At the PET-OMat-S (machine-learned potential) level, orthorhombic TiIrGe (#62) shows a volume of 15.5 Å³ per atom. At the r2SCAN+rVV10 level, hexagonal Bi2Si3O9 (#176) (remark: doubtful: it includes the strain energy of another functional's geometry) shows a formation energy of -2.52 eV per atom. According to DFT-PBEsol, the (110) surface of Ru4RhPt3 (P4mm) (7.6 Å film) has a surface energy of 2.92 J/m². According to DFT-r2SCAN, Rb substituting for Cs in Cs2PdCl4 (P4/mmm) (25% Rb) has a calculated gap between filled and empty levels of 1.980 eV. According to DFT-PBEsol, a neutral Y vacancy (site 2 of 2) in Y2SiMoO8 (C2) (24-atom cell) (remark: doubtful: it relaxed to a cell whose proportions differ from the given one's by over 8%) has a net spin moment of the cell of 3 μB and a largest spin moment on one atom of 0.456 μB. According to r2SCAN+D3(BJ), trigonal ZnIn2Se4 (#156) has a lattice constant a of 4.036 Å, a lattice constant c of 12.93 Å, a density of 5.561 g/cm³, a mean distance to the nearest neighbour of 2.554 Å and a mean spacing of the layers of 12.93 Å. In the lab, ZnIn2Se4 (defect chalcopyrite, I-4) shows a density of 5.44 g/cm³. According to DFT-PBEsol, monoclinic La2CuCoGe4 (#6) has a density of states within about 0.4 eV of the Fermi level of 0.477 states/eV per atom. At the DFT-r2SCAN level, Ga at the Zn position in tetragonal Ag2ZnCl4 (#82) (1 in 5) shows a lattice constant a of 5.730 Å, a lattice constant c of 11.03 Å, a mean distance from the doped site to its 4 nearest neighbours of 2.432 Å and a change in volume per atom of 1.221 %. At the DFT-HSE06 level, SrAg2SnS3Se (P1) shows a calculated widest gap near the Fermi level of 1.010 eV and a calculated gap between filled and empty levels of 1.010 eV. According to DFT (LDA), a neutral Te monovacancy (next to 1 Hf and 2 Zr) in monoclinic Hf3ZrS5Te3 (#6) (24-atom cell, from the pure elements) (remark: doubtful: it includes the strain energy of another functional's geometry) has a formation energy of 2.87 eV. At the DFT-HSE06 level, Cd substituting for Ti in a sheet of TiZrTaSe6 (1 in 4) shows a work function of 5.05 eV. According to DFT-PBEsol, monoclinic Sc2CuGe2 (#12) has an elastic Debye temperature of 431.1 K. At the DFT-r2SCAN level, a neutral Se monovacancy in cubic CoPSe (#198) (48-atom cell) shows a mean outward shift of the defect site's first shell of neighbours of -0.029 Å and a largest shift of a host atom of 0.275 Å. At the DFT-r2SCAN level, the (110) surface of Ti3RhZn2 (P4mm) (6.6 Å film) shows a surface energy of 1.94 J/m². At the MACE-MPA-0 (machine-learned potential) level, a neutral O vacancy (next to 1 Rh) in Ba4RhO6 (I4/mmm) (33-atom cell, from the pure elements) shows a formation energy of 2.80 eV. According to HISS+SOC, the (010) face of monoclinic Ba4Bi2S (#12) (9.6 Å film) has a calculated band gap of 0.32 eV.